Calculated properties

| compound | system | functional | result |
|---|---|---|---|
| gaseous GaBr3(PMe3)⁻ | doublet, anion of: tribromo(trimethylphosphine)gallium | ωB97X-D3(BJ) | r(Ga-Br) (center to ligand) 2.556 angstrom; Ga-P internuclear distance 2.447 angstrom; smallest bromine–gallium–bromine angle 119 deg; maximum bond angle θ(Br-Ga-Br) 120 deg; smallest Br–Ga–P valence angle 85 deg; largest Br–Ga–P bond angle 86 deg |
| gaseous GaBr3(NHMe2) | name: tribromo(dimethylamine)gallium | ωB97X-D3(BJ) | r(Ga-Br) (center to ligand) 2.297 angstrom; Ga-N internuclear distance 2.050 angstrom; smallest bromine–gallium–bromine angle 115 deg; maximum bond angle θ(Br-Ga-Br) 116 deg; Br-Ga-N bond angle 102 deg |